According to PBE+D3(BJ), 2H-PbI2 in P-3m1, trigonal (ε_biax = -2.25% in the (0001) plane) has a strain perpendicular to the (0001) plane of 2.201 %.
According to PET-OMat-S (machine-learned potential), Sn2AuAg5 in Amm2, orthorhombic has an E_form of -0.04 eV per atom.
According to HSE06@PBE, CdSO4 in I-4, tetragonal has a computed band gap of 5.47 eV.
According to rSCAN, Zn2PI in P3m1, trigonal has an E_form of -0.43 eV per atom.
At the PBEsol level, WGeSi2O8 in C2/m, monoclinic shows an average volume per atom of 9.2 Å³ per atom.
According to revPBE, CoNi3V8 in Pm-3m has a density of states within about 0.4 eV of the Fermi energy of 1.723 states/eV per atom, an electron spin polarization in an energy window around EF of 4.15 % and a maximum local spin moment of 0.374 μB.
According to PBE, WVO5 in I4mm, tetragonal has an average volume per atom of 16.9 Å³ per atom.
At the MACE-MPA-0 (machine-learned potential) level, LaLuTa2O8 in P2 shows a lowest zone-center optical phonon frequency (negative if imaginary) of 16.61 cm^-1.
At the PBEsol level, Ba2SnTiO6 in Fm-3m (-3% uniaxial strain along [110], other dimensions held) (remark: doubtful) shows a hole effective mass (harmonic mean over directions) of 1.032 m0 and an E_strained − E_unstrained of 12.71 meV atom⁻¹.
According to r2SCAN, ZnNi3N in Pm-3m, cubic has a density of states within about 0.2 eV of the Fermi energy of 0.612 states/eV per atom.
According to PBE+U, a freestanding sheet of MoWS4 has an ionization potential (IP) of 5.91 eV.
At the LDA level, GaN (ε_biax = +3% in the (0001) plane) shows an electron band mass of 0.15 m0. Experimentally, unstrained GaN (wurtzite, P63mc) has an electron mass of 0.2 m_e (at band edge).